gas-phase ion-pair formation e⁻ + Cr(CO)4(NMe3) → Cr(CO)4⁻ + NMe3⁺ + e⁻
functional: ωB97M-V//ωB97X-D3(BJ)
remark: not checked against measurements
Eth (thermochemical, 0 K): 7.63 eV

otherwise H-covered InN(0001), reaction Ga(C2H5)3(g) + NH2* → NH(Ga(C2H5)2)* + C2H6(g) (exchange with a surface group; the two bonds swap partners) at a surface In atom, H on three top atoms in four, a neighbouring In bears H, 1.30 nm² cell
functional: HSE06-D3(BJ)//r2SCAN+rVV10
remark: not checked against measurements; a higher saddle may lie on the way; a lower path may exist; the saddle covers only a later part of the step; the surface rearranged as it relaxed
energy barrier measured from the start of the path: 1.90 eV
TS energy vs. separated reactants: -0.87 eV

unmodified RuAl (110) surface, ordered monolayer of the alcohol C18H38O (R-OH → RO* + ½ H2, R = octadecyl), 5.32 molecules per nm², 2 per cell
functional: rev-vdW-DF2
remark: this kind of calculation missed its lab check; r2SCAN+rVV10's magnetism here may be an artefact; such tilts were far too large
tail tilt ⟨θ⟩ from the surface normal: 27.5 deg

Si vacancy decorated with 3 H atoms near the interface of Si4O5N2 on Si(001), 3.4 Å into the Si from interface 1
functional: HISS
remark: one site in one model; the same calculation in HSE06 missed its lab check
Fermi energy relative to the Si VBM at which charge states +1 and 0 are equally stable: 0.20 eV
Fermi energy relative to the Si VBM at which charge states 0 and -1 are equally stable: 1.26 eV

amorphous In2O3, O atom (bonded to 4 In; 2.55 Å from the defect) at interstitial H (charge -1; as H on metal; nearest metals In at 1.7 Å, In at 2.2 Å, In at 2.6 Å, In at 2.8 Å and In at 2.9 Å)
functional: r2SCAN meta-GGA
remark: such values missed their lab check; a learned potential made the glass; usually not the lowest form at this charge
nuclear quadrupole coupling constant C_Q of ¹⁷O: -1.60 MHz
asymmetry parameter of the nuclear quadrupole interaction: 0.30

the reaction CF2* → CF* + F* on Ir(100)
functional: r2SCAN+rVV10//rev-vdW-DF2
remark: not checked against measurements
energy change of the surface reaction, each species adsorbed on its own: -0.78 eV

zinc-blende InP [F-43m], S migration by the interstitial mechanism, path: the lowest for long-range travel, charge 0
functional: HSE06 hybrid DFT
remark: the same calculation in r2SCAN missed its lab check
minimum eigenvalue of ΔPij = Pij(saddle) − ⟨Pij(ground state)⟩, averaged over orientations, P being the elastic dipole tensor (positive for expansion): -3.3 eV
intermediate principal value of the saddle-point elastic dipole tensor relative to the orientation-averaged ground state (positive = expansive): 3.1 eV
largest principal value of the saddle-point elastic dipole tensor relative to the orientationally averaged ground-state dipole tensor (positive for lattice expansion): 3.8 eV

SiF3-SiF3 silicon cluster model with its Si-Si bond oxidized by HO2⁻ in aqueous solution, 3 further explicit waters, etchant at 1 mol/L, multistep oxidation
functional: PBE0-D3(BJ)/SMD//B3LYP-D4
remark: this method missed its lab check
Gibbs free energy of the product complex relative to the separated reactants at 25 °C: -646.9 kJ/mol

HfZrO4 [Pc], Au-for-Hf substitution, net spin 0 μB at charge +1 and 1 μB at charge 0
functional: HSE06 hybrid DFT
remark: such barriers missed their lab check, and real ones can be far lower
Marcus barrier for electron capture in charge state +1: 1.23 eV

S-site Ti in free-standing 1T-HfS2 single layer
functional: rev-vdW-DF2
remark: the same atoms are lower as another defect; such values missed their lab check
trap level Et − Ev (+/0): 0.94 eV
donor ionization energy (+/0): 0.28 eV
vacuum-referenced (+1/0) charge transition level: -5.58 eV

3C-SiC [F-43m], Be-for-Si substitution, net spin 2 μB at charge 0 and 1 μB at charge -1
functional: DD-r2SCAN
remark: the spin is unsure; such values missed their lab check
classical (Franck-Condon) emission energy for radiative electron capture at charge 0: 1.45 eV
vertical optical transition energy for hole ionization at q = 0: 1.15 eV

diamond (111) slab with every top-layer C capped by a single H, band of the bend of CH bonded to three C (mixed with the motion of the slab's own bonds; 8 modes per cell) at the reacting site after the step C-H* + Hf(NMe2)4 → C-Hf(NMe2)3* + HNMe2, 0.9 nm² cell
functional: rev-vdW-DF2
remark: the product may have lower forms
intensity-weighted mean harmonic frequency: 1228 cm⁻¹

initially bare amorphous HfO2, after adsorbing 15.1 HF per nm², removal of one surface atom as HfF4(g), 1.20 nm² cell
functional: r2SCAN+rVV10
remark: not checked against measurements; a rebuilt layer, which a real surface needn't reach; an upper bound; one patch of a glass that a learned potential made
energy required for removal at the least strongly held site found, any ligands being taken from the surface: 3.97 eV

amorphous GaZnO_x (Ga/Zn = 1/5), Zn atom (bonded to 4 O; 3.77 Å from the defect) at interstitial H (charge +1; as a hydroxyl; nearest metals Zn at 2.5 Å, Ga at 2.5 Å, Zn at 2.5 Å, Zn at 2.6 Å and Zn at 2.7 Å)
functional: LAK on r2SCAN geometries
remark: such values missed their lab check; a learned potential made the glass
QCC C_Q for Zn-67: -16.3 MHz

low-cristobalite SiO2(101) (single-silanol coverage: 4.9 nm⁻²), loss peak (mostly the O-H stretch of hydrogen-bonded OH bonded to Si; the higher in wavenumber of 2 such) in the infrared difference spectrum (after less before, reacting groups only, field normal to the surface, 20 cm-1 line width) of the step Hf-O-H* + InMe3 → Hf-O-InMe2* + CH4 (earlier: HfCl4 binds at O-H and loses Cl as HCl, then H2O replaces the grafted group's Cl with OH, releasing HCl (three times)), 1.6 nm² cell
functional: r2SCAN+rVV10
remark: such values missed their lab check in r2SCAN+rVV10; the product may have lower forms
harmonic frequency: 3359 cm⁻¹

Si(NHSiH3)2(NH2)-NH2 + H3PO4 reaction in water (Si–N bond breaking, silicon nitride cluster model), 3 further explicit waters, etchant at 1 mol/L, associative path
functional: r2SCAN-D4/SMD//B3LYP-D4
remark: this method missed its lab check; rough, as its top isn't a saddle; ωB97M-V's Si-N barriers are far below those from measured etch rates
effective activation Gibbs energy at 25 °C (maximum rise above the lowest preceding minimum, reactants included): 19.9 kJ/mol
decadic logarithm of the Eyring–Polanyi rate per bond in s⁻¹ at 25 °C with etchant at 1 mol dm⁻³: 9.3